Calculated properties

Ta2C (space group I4/mcm)
functional: DFT-LDA
density of states within about 0.2 eV of the Fermi level: 0.442 states/eV per atom

Sr2FeTaO6 (space group P4/mmm, tetragonal)
functional: PET-OMat-S (machine-learned potential)
shear modulus (Hill average): 91.67 GPa
Young's modulus (Hill average): 228.9 GPa
elastic constant C11: 322.0 GPa
elastic constant C12: 80.84 GPa
elastic constant C13: 81.87 GPa
elastic constant C33: 243.7 GPa